Crystal, Space group, Method, Elastic stiffness constant C11 [GPa], Elastic stiffness constant C12 [GPa], Elastic stiffness constant C13 [GPa], Elastic stiffness constant C22 [GPa], Elastic stiffness constant C23 [GPa], Elastic stiffness constant C33 [GPa]
Ta2Te2Se, C2/m, r2SCAN+rVV10, 46.5, 14.2, 10.8, 161, 28.7, 194